monoclinic ZrO₂, cadmium substitutional on zirconium, total magnetization (μB): 2 for q = +2, 1 for q = +1 | DD-r2SCAN (remark: the same atoms are lower as another defect; the host itself traps this carrier about as well) | (2+/1+) level relative to the valence band maximum: 0.77 eV | (2+/1+) level's depth below the conduction band minimum: 5.24 eV